compound  space group  case  functional  remark  surface energy per unit area [J m-2]
(100)-oriented cubic N$_{3}$ScZr$_{3}$ surface  Pm-3m, #221  -  r2SCAN  -  1.5
TiSeS  Imma  (101) surface  r2SCAN  -  0.5
(101)-oriented tetragonal AlBeCuHgTe$_{4}$ surface  I-4, #82  -  r2SCAN+rVV10  -  0.5
TaMo5N9  Cm  (021) surface  r2SCAN  -  2.0
(201)-oriented cubic PdRaSi surface  P2$_{1}$3, #198  -  r2SCAN  -  0.9
Y3Ni2  C2/m  (20-3) surface  r2SCAN  -  0.9
YCu8  R-3m  (10-11) surface  r2SCAN  -  1.5
(0001)-oriented hexagonal ordered WTe$_{1.5}$Se$_{0.5}$ surface  P6$_{3}$/mmc, #194  -  r2SCAN+rVV10  -  0.2
AgTaO3  C2/c  (30-1) surface  r2SCAN  -  0.8
(110)-oriented tetragonal AlCo$_{2}$SbTa$_{2}$ surface  I-42d, #122  spin polarization neglected  r2SCAN+rVV10  -  2.8
(20-1)-oriented monoclinic Ge$_{11}$O$_{48}$RuSi$_{12}$ surface  C2, #5  -  r2SCAN  -  0.9
NiAs-type MgSe  P63/mmc  (20-23) surface  r2SCAN+rVV10  -  0.8
(01-18)-oriented rhombohedral Mg$_{5}$SSe$_{3}$Te surface  R3m, #160  -  r2SCAN+rVV10  -  0.7
RbFe(CO3)(SeO3)  R3  (10-14) surface  r2SCAN+U+rVV10  may be polar  0.4
(10-10)-oriented trigonal C$_{2}$NTaTcW surface  P3m1, #156  -  r2SCAN  -  2.9
IrTe2  P-3m1  (0001) surface  r2SCAN+D4  -  0.4
(311)-oriented cubic ORe$_{2}$Ti$_{3}$V surface  Fd-3m, #227  -  r2SCAN  -  2.8
(111)-oriented cubic Mo$_{3}$Zn surface  Pm-3n, #223  -  r2SCAN  -  2.9
(101)-oriented tetragonal AgAl$_{4}$Na$_{3}$O$_{8}$ surface  P-4, #81  -  r2SCAN  -  1.4
(110)-oriented tetragonal O$_{36}$PbSi$_{17}$ surface  I-4, #82  -  r2SCAN  -  1.6
(20-23)-oriented hexagonal Mo$_{2}$N$_{3}$Pt surface  P-6m2, #187  -  r2SCAN  -  2.5
(110)-oriented tetragonal Ca$_{7}$F$_{48}$LiTe$_{8}$ surface  I4mm, #107  -  r2SCAN  -  0.2
(011)-oriented orthorhombic NbO$_{6}$RbTe surface  Imma, #74  -  r2SCAN  may be polar  1.1
(010)-oriented triclinic B$_{4}$La$_{2}$O$_{9}$ surface  P-1, #2  -  r2SCAN  -  0.8